When the Σ3 (112)[1-10] symmetric tilt grain boundary (coherent twin) in bcc V is calculated with r2SCAN, the shortest V-V distance is 2.55 Å.